First-principles data

| crystal | space group | case | functional | remark | result |
|---|---|---|---|---|---|
| Sc2TeSe | P-6m2 | (11-20)-oriented surface, thickness t = 3.9 Å | v2-sregTM | - | DOS within ~0.2 eV of EF 0.861 states/eV per atom |
| Mg5In2Sn2 | C2/m | - | DFT (PBEsol) | - | DOS within ~0.2 eV of EF 0.403 states/eV per atom; Hill-averaged shear modulus GH 19.56 GPa; aggregate Young's modulus Y (VRH) 51.05 GPa; Poisson's ratio (Voigt–Reuss–Hill average) 0.305; longitudinal sound velocity vl (polycrystalline) 3.917 km s⁻¹; transverse sound velocity vt of the polycrystalline aggregate 2.074 km s⁻¹ |
| GaIn4Ti5 | P4/mmm | - | DFT (PBEsol) | - | DOS within ~0.2 eV of EF 0.822 states/eV per atom |
| Ag3Au3Mg2 | Immm | - | DFT (PBEsol) | - | DOS within ~0.2 eV of EF 0.290 states/eV per atom |
| PbTe3 | P4/nmm | (100)-oriented surface, thickness t = 11.2 Å | DFT (PBEsol) | - | DOS within ~0.2 eV of EF 0.384 states/eV per atom |
| Co3Nb | R-3m | (0001)-oriented surface, thickness t = 14.4 Å | DFT (PBEsol) | - | DOS within ~0.2 eV of EF 1.035 states/eV per atom; spin polarization near the Fermi level -25.21 %; largest single-site spin moment (m_max) 1.073 μ_B |
| CaZn3Al | I4mm | (100) surface, 8.3 Å film | HSE06 hybrid DFT | - | DOS within ~0.2 eV of EF 0.396 states/eV per atom |
| WYO4 | C2/c | (010)-oriented surface, thickness t = 5.5 Å | HSE06 hybrid DFT | doubtful: the cell's symmetry or starting geometry may have kept it from a lower structure | DOS within ~0.2 eV of EF 0.286 states/eV per atom |
| CuZrGeAs | P4/nmm | (100)-oriented surface, thickness t = 9.2 Å | HSE06 hybrid DFT | - | DOS within ~0.2 eV of EF 0.290 states/eV per atom |
| Ru5TiSi4 | P4/mmm | - | DFT (PBEsol) | - | DOS within ~0.2 eV of EF 0.234 states/eV per atom |
| Pt8Nb | I4/mmm | (001)-oriented surface, thickness t = 3.9 Å | r2SCAN+SOC | - | DOS within ~0.2 eV of EF 0.819 states/eV per atom |
| Pd2Ti | I4/mmm | (001)-oriented surface, thickness t = 4.3 Å | r2SCAN+SOC | - | DOS within ~0.2 eV of EF 0.797 states/eV per atom |
| Rh3BSn | P4/mbm | (101) surface, 10.2 Å film | DFT (PBEsol) | - | DOS within ~0.2 eV of EF 0.522 states/eV per atom |
| Ta2CN | P-6m2 | (11-20)-oriented surface, thickness t = 5.9 Å | r2SCAN+SOC | - | DOS within ~0.2 eV of EF 0.548 states/eV per atom |
| RhScGe | Pnma | (010)-oriented surface, thickness t = 8.2 Å | EV93 | - | DOS within ~0.2 eV of EF 0.648 states/eV per atom |
| UGeTe | I4/mmm | (100) surface, 4.1 Å film | r2SCAN meta-GGA | - | DOS within ~0.2 eV of EF 0.858 states/eV per atom; spin polarization near the Fermi level 29.18 %; largest single-site spin moment (m_max) 2.393 μ_B |
| SrRu2Ge2 | I4/mmm | - | DFT (PBEsol) | - | DOS within ~0.2 eV of EF 0.470 states/eV per atom |
| HfTiGe4 | C2/m | (110) surface, 11.8 Å film | DFT-LDA | - | DOS within ~0.2 eV of EF 0.675 states/eV per atom |
| Co6HfSi6 | P6/mmm | (10-11)-oriented surface, thickness t = 11.0 Å | DFT (PBEsol) | - | DOS within ~0.2 eV of EF 0.622 states/eV per atom |
| Cs2TcBr4I2 | I4/mmm | - | rev-vdW-DF2 | - | DOS within ~0.2 eV of EF 1.443 states/eV per atom |
| Sn2V4Nb3 | P-3m1 | (11-20)-oriented surface, thickness t = 6.7 Å | DFT-LDA | - | DOS within ~0.2 eV of EF 1.269 states/eV per atom |
| Cu2Ta | P6/mmm | (11-20)-oriented surface, thickness t = 10.5 Å | r2SCAN meta-GGA | - | DOS within ~0.2 eV of EF 0.731 states/eV per atom |
| YZrZn2 | P4/mmm | (110) surface, 4.8 Å film | r2SCAN+SOC | - | DOS within ~0.2 eV of EF 1.194 states/eV per atom |
| ScNiSn | F-43m | (110) surface, 10.8 Å film | r2SCAN+rVV10 | - | DOS within ~0.2 eV of EF 0.642 states/eV per atom |
| FeZr3 | Cmcm | (100)-oriented surface, thickness t = 8.1 Å | r2SCAN meta-GGA | - | DOS within ~0.2 eV of EF 0.944 states/eV per atom; spin polarization near the Fermi level -8.49 %; largest single-site spin moment (m_max) 2.633 μ_B |
| C40 niobium disilicide | - | (0001)-oriented surface, thickness t = 11.0 Å | r2SCAN+rVV10 | - | DOS within ~0.2 eV of EF 0.712 states/eV per atom |
| CuIn | I4/m | (100) surface, 9.4 Å film | r2SCAN meta-GGA | - | DOS within ~0.2 eV of EF 0.454 states/eV per atom |
| HfNbCSn | P6_3mc | (10-10)-oriented surface, thickness t = 8.4 Å | r2SCAN+SOC | - | DOS within ~0.2 eV of EF 0.653 states/eV per atom |
| Ir2Rh3 | P21/m | (010) surface, 3.8 Å film | r2SCAN meta-GGA | - | DOS within ~0.2 eV of EF 1.926 states/eV per atom |
| AgPt5 | Cmmm | - | DFT (PBEsol) | - | DOS within ~0.2 eV of EF 1.141 states/eV per atom; Hill-averaged shear modulus GH 75.47 GPa; aggregate Young's modulus Y (VRH) 206.1 GPa; Poisson's ratio (Voigt–Reuss–Hill average) 0.365; longitudinal sound velocity vl (polycrystalline) 4.248 km s⁻¹; transverse sound velocity vt of the polycrystalline aggregate 1.957 km s⁻¹ |
| NiFe5Hf6 | Immm | (001)-oriented surface, thickness t = 6.6 Å | mBEEF | - | DOS within ~0.2 eV of EF 0.815 states/eV per atom; spin polarization near the Fermi level -39.26 %; largest single-site spin moment (m_max) 1.745 μ_B |
| WU2 | I4/mmm | (100)-oriented surface, thickness t = 6.8 Å | HSE06 hybrid DFT | - | DOS within ~0.2 eV of EF 1.372 states/eV per atom |